Computed values

r2SCAN meta-GGA predicts that the Ga–In complex (Ga$_\text{Si}$–In$_\text{Si}$) in Si has a lowest energy found relative to the nearest-neighbour configuration for defects 3.85 Å apart in charge state -2 of -0.27 eV, a lowest energy found relative to the nearest-neighbour configuration for defects 4.52 Å apart in charge state -2 of -0.38 eV and a lowest energy found relative to the nearest-neighbour configuration for defects 5.45 Å apart in charge state -2 of -0.39 eV.
r2SCAN meta-GGA predicts that C on N's site next to S on N's site in wurtzite GaN in P63mc has a lowest energy found relative to the nearest-neighbour configuration for defects 4.5 Å apart in charge state 0 of 0.11 eV.
r2SCAN meta-GGA predicts that F on O's site next to Nb on Zr's site in monoclinic ZrO2 in P21/c has a lowest energy found relative to the nearest-neighbour configuration for defects 3.61 Å apart in charge state +2 of -0.16 eV, a lowest energy found relative to the nearest-neighbour configuration for defects 3.75 Å apart in charge state +2 of -0.15 eV, a lowest energy found relative to the nearest-neighbour configuration for defects 3.96 Å apart in charge state +2 of -0.11 eV, a lowest energy found relative to the nearest-neighbour configuration for defects 4.31 Å apart in charge state +2 of -0.18 eV, a lowest energy found relative to the nearest-neighbour configuration for defects 4.57 Å apart in charge state +2 of -0.15 eV and a lowest energy found relative to the nearest-neighbour configuration for defects 4.81 Å apart in charge state +2 of -0.16 eV.
r2SCAN meta-GGA gives the O–P complex (O$_\text{C}$–P$_\text{C}$) in 4H-SiC in #186 a lowest energy found relative to the nearest-neighbour configuration for defects 4.35 Å apart in charge state +3 of -0.20 eV and a lowest energy found relative to the nearest-neighbour configuration for defects 4.36 Å apart in charge state +3 of -0.20 eV.
r2SCAN meta-GGA predicts that the B–Ti complex (B$_\text{Si}$–Ti$_\text{Si}$) in β-Si$_{3}$N$_{4}$ has a lowest energy found relative to the nearest-neighbour configuration for defects 3.89 Å apart in charge state -1 of 0.18 eV.
r2SCAN meta-GGA predicts that the F–Y complex (F$_\text{O}$–Y$_\text{Hf}$) in monoclinic HfO$_{2}$ has a lowest energy found relative to the nearest-neighbour configuration for defects 3.57 Å apart in charge state 0 of 0.30 eV, a lowest energy found relative to the nearest-neighbour configuration for defects 3.73 Å apart in charge state 0 of 0.34 eV, a lowest energy found relative to the nearest-neighbour configuration for defects 3.92 Å apart in charge state 0 of 0.31 eV, a lowest energy found relative to the nearest-neighbour configuration for defects 4.28 Å apart in charge state 0 of 0.34 eV, a lowest energy found relative to the nearest-neighbour configuration for defects 4.52 Å apart in charge state 0 of 0.32 eV and a lowest energy found relative to the nearest-neighbour configuration for defects 4.77 Å apart in charge state 0 of 0.30 eV.
r2SCAN meta-GGA gives Zn on In's site next to a vacancy of O in bixbyite In2O3 in Ia-3 a lowest energy found relative to the nearest-neighbour configuration for defects 3.83 Å apart in charge state +1 of 0.69 eV, a lowest energy found relative to the nearest-neighbour configuration for defects 4.03 Å apart in charge state +1 of 0.75 eV, a lowest energy found relative to the nearest-neighbour configuration for defects 4.28 Å apart in charge state +1 of 0.78 eV, a lowest energy found relative to the nearest-neighbour configuration for defects 4.3 Å apart in charge state +1 of 0.78 eV, a lowest energy found relative to the nearest-neighbour configuration for defects 4.31 Å apart in charge state +1 of 0.71 eV and a lowest energy found relative to the nearest-neighbour configuration for defects 4.34 Å apart in charge state +1 of 0.69 eV.
r2SCAN meta-GGA predicts that the As–vacancy complex (As$_\text{Ge}$–Va$_\text{O}$) in tetragonal GeO$_{2}$ has a lowest energy found relative to the nearest-neighbour configuration for defects 3.35 Å apart in charge state +3 of -0.26 eV, a lowest energy found relative to the nearest-neighbour configuration for defects 3.45 Å apart in charge state +3 of -0.14 eV, a lowest energy found relative to the nearest-neighbour configuration for defects 3.93 Å apart in charge state +3 of -0.37 eV, a lowest energy found relative to the nearest-neighbour configuration for defects 4.33 Å apart in charge state +3 of -0.12 eV and a lowest energy found relative to the nearest-neighbour configuration for defects 4.41 Å apart in charge state +3 of -0.32 eV.